DFT results

When the S_C–S_C complex in 4H-carborundum (4H polytype, charge +1, spin 1/2, on the hexagonal site of C and the quasi-cubic site of C, about Cs symmetry, nucleus: Si with 3 C at 1.84 to 1.86 Å and 1 S at 2.29 Å, with the most spin) is calculated with PBEsol on HSE06 geometries (remark: the isotropic part lacks core polarization), the isotropic ²⁹Si hyperfine coupling a is -63.2 MHz and the axial ²⁹Si hyperfine coupling b (A∥ = a + 2b) is -24.3 MHz. We ran PBEsol on HSE06 geometries on Bi on Si's site next to Te on Si's site in diamond cubic Si (space group Fd-3m) (charge 0, spin 1/2, about C3v symmetry, nucleus: Si with 4 Si at 2.34 to 2.36 Å, 5.74 Å from the atom with the most spin, mean of 3 alike) (remark: probably depends on the cell's size; the isotropic part lacks core polarization) and found that its isotropic ²⁹Si hyperfine coupling a is -22.4 MHz and its axial ²⁹Si hyperfine coupling b (A∥ = a + 2b) is -0.34 MHz.